Simulation summary

## NdPdSn in No. 189
DFT (r2SCAN) results
electrons per atom (filled shells, Nd 5d): 2.2
band centre from the Fermi level (filled shells, Nd 5d): -2.43 eV
electrons per atom (filled shells, Pd 4d): 9.3
band centre from the Fermi level (filled shells, Pd 4d): -3.50 eV
electrons per atom (filled shells, Sn 5s): 1.4
band centre from the Fermi level (filled shells, Sn 5s): -7.70 eV

## NaAcCd2O4 in No. 139
DFT (r2SCAN) results
calculated band gap: 0.26 eV

## Cs2KCrH6 in Fm-3m
hybrid DFT (HSE06) results
calculated least direct gap: 4.82 eV

## Ca4AgGa in No. 123
DFT (r2SCAN) results
colour CIELAB (L*): 86
colour CIELAB (a*): -2
colour CIELAB (b*): 13
colour CIELAB (C*): 13

## La2Ni4CuSn3 in No. 115
DFT (r2SCAN) results
mean Bader basin volume (La): 22.1 Å³
mean Bader basin volume (Ni): 16.5 Å³
mean Bader basin volume (Cu): 16.1 Å³
mean Bader basin volume (Sn): 22.6 Å³

## UTe2Cl2 in No. 12
r2SCAN+rVV10 results
calculated band gap: 0.25 eV

## CaY2Te2Se2 in No. 10
r2SCAN+rVV10 results
calculated band gap: 1.33 eV

## corundum-type In2O3 in R-3c
hybrid DFT (HSE06) results
calculated least direct gap: 2.74 eV
calculated band gap with spin-orbit coupling: 2.74 eV
lab value: optical gap = 3.7 eV (corundum (α)); In2O3 (cubic, Ia-3): band gap = 2.8 eV